| compound | space group | case | theory | remark | result | experiment |
|---|---|---|---|---|---|---|
| anti-NiAs-type rhodium monoboride | - | - | PBEsol | - | lattice constant a 3.363 angstrom; lattice parameter c 4.067 angstrom | a = 3.309, c = 4.224 Å (hexagonal) |
| bcc elemental iron | - | (001) face, 9.8 Å thick film | PBEsol | - | specific surface energy 3.01 J/m² | Fe (Im-3m): mean surface energy 2.17 J/m² |
| CoNiSi2 | Pmc21 | (110) surface, 11.0 Å film | PBE | - | average DOS within approximately ±0.2 eV of the Fermi level 0.491 states/eV per atom | - |
| ZnMgAsCl | #156 | sheet, 1L nanosheet | HSE06 | doubtful | ionization potential (IP) 3.28 eV | - |